Computed values

r2SCAN+rVV10 gives monoclinic C7H16ClNO4 (P21, no. 4) a second-order elastic constant C44 of 7.8 GPa, a second-order elastic constant C55 of 13.4 GPa, a second-order elastic constant C66 of 9.1 GPa, a second-order elastic constant C15 of 10.2 GPa, a second-order elastic constant C25 of 2.3 GPa and a second-order elastic constant C35 of 3.1 GPa.